Si dangling bond (backed by two Ge and one O) with added F near the interface of HfO2/SiO2 on Si0.75Ge0.25(001) strained to Si, 0.4 Å into Si₀.₇₅Ge₀.₂₅ from interface 4, the lower-side (001) Si₀.₇₅Ge₀.₂₅–SiO₂ interface | r2SCAN (remark: one site in one model; shallow levels aren't counted; a lower structure may be missing) | stable charge across the gap of Si0.75Ge0.25: 0.00 e
a regular Si-Si bond near the interface of SiO2 on Si0.75Ge0.25(001) strained to Si, 1.6 Å into the Si0.75Ge0.25 from interface 1, at a site bonded to 1 O + 3 Si | TASK (remark: one site in one model; shallow levels aren't counted) | stable charge across the gap of Si0.75Ge0.25: 0.00 e